Simulation summary

With r²SCAN+rVV10, we obtain for the band of the rock of CH3 bonded to Si (mixed with the antisymmetric Si-C stretch of CH3 bonded to Si; the 2nd highest in wavenumber of 3 such; 2 modes per cell) at the reacting site before the step O-SiMe3* + SiH(NMe2)3 → O-SiH(NMe2)2* + SiMe3(NMe2) (earlier: SiMe3(NMe2) binds at O-H and loses NMe2 as HNMe2) on hydroxylated (101) face of α-cristobalite SiO2 with 4.9 OH nm⁻² present as single silanols (slab model with a cell area of 1.6 nm²) (remark: not checked against measurements) an infrared intensity per cell for polarization perpendicular to the surface of 0.1 km/mol.